[r2SCAN on HSE06 geometries] baddeleyite-type HfO2, Co interstitial (Co(i)), charge 0, spin 1/2, about C1 symmetry, nucleus: Hf with 7 O at 2.04 to 2.25 Å, 4.88 Å from the atom with the most spin (remark: hardly checked against measurements for such a metal; the orbital term is left out, and may be large; the isotropic part lacks core polarization): isotropic hyperfine coupling constant of ¹⁷⁷Hf = -10.8 MHz, axial part (A∥ − A_iso)/2 of the ¹⁷⁷Hf hyperfine tensor = -0.39 MHz